Simulation summary

Sc2Pd2Ag (space group P4/mbm), (100) surface, 14.7 Å film by r2SCAN (remark: doubtful) => density of states N(E) averaged over approximately EF ± 0.2 eV 0.734 states/eV per atom
aluminum nitride, substitutional Mn impurity at the Al site, substitution level 1/36 by PBEsol => total magnetic moment per cell 4 μ_B, largest local spin magnetic moment μ_spin 3.084 μ_B
gadolinium cuprate (space group I4/mmm), (100) face, 3.9 Å slab by PBEsol => density of states N(E) averaged over approximately EF ± 0.2 eV 0.232 states/eV per atom, largest local spin magnetic moment μ_spin 6.707 μ_B
lutetium niobate (space group C2/m), (001) face, 6.7 Å slab by vdW-DF-cx => ionization potential (IP) 6.88 eV